formula	symmetry	case	method	remark	result	observed
Cs<sub>2</sub>I<sub>6</sub>Pt	Fm-3m	substitutional Ga impurity at the Pt site (Ga<sub>Pt</sub>), 1 in 4	PBEsol	-	unit-cell edge length a 11.26 angstrom; average distance from the dopant site to its 6 nearest neighbors 2.787 angstrom; change in average atomic volume -0.793 %	-
(100)-oriented t-HfO<sub>2</sub> surface	-	10.7 Å film	r²SCAN	-	E<sub>vac</sub> − E<sub>CBM</sub> 1.67 eV	HfO2 (phase not stated): electron affinity 2.7 eV
RhCuAl4	I422	(100) surface, 9.0 Å film	PBE	-	surface energy σ 1.46 J/m2	-
O<sub>2</sub>V	Pnma	-	PBEsol	-	maximum local spin moment 1.030 μ_B	-
ClK	Immm	substitutional Se impurity at the Cl site (Se<sub>Cl</sub>), under -1% of biaxial strain in the (110) plane, 1 in 16	r²SCAN+D3(BJ)-ATM	-	total spin magnetic moment of the cell 1 μ_B; maximum local spin moment 0.706 μ_B	-
ZrSiO4	F-43m	-	HSE06@PBE	-	calculated band-gap energy 6.48 eV	ZrSiO4 (phase not stated): band gap 6.5 eV (approximate)
GaSbTi	Fdd2	-	PBE	-	near-Fermi-level density of states (DOS, window half-width ≈ 0.2 eV) 0.386 states/eV per atom	-
CaO<sub>6</sub>PbTi<sub>2</sub>	P4mm	substitutional Al impurity at the Pb site (Al<sub>Pb</sub>), 1 in 4	PBE	-	unit-cell edge length a 3.799 angstrom; c-axis length 9.373 angstrom; average distance from the dopant site to its 8 nearest neighbors 2.359 angstrom; change in average atomic volume 1.222 %	-
antimonselite (Sb<sub>2</sub>Se<sub>3</sub>)	-	free-standing 2D crystal, 1 layer	PBE0@PBE	-	calculated minimum direct energy gap 2.008 eV	bulk Sb2Se3 (orthorhombic, Pnma): smallest direct gap 1.17 eV (298 K)
(110)-oriented FeMnTiV surface	P4mm	8.1 Å film	AM05	doubtful	near-Fermi-level density of states (DOS, window half-width ≈ 0.2 eV) 1.042 states/eV per atom	-
ordered Ge<sub>1.5</sub>Si<sub>1.5</sub>N<sub>4</sub>	Pm	-	r²SCAN	-	V/N 11.4 Å^3/atom	-
TaNbCN	P3m1	(11-20) surface, 9.0 Å film	LDA	-	work function φ 3.97 eV	-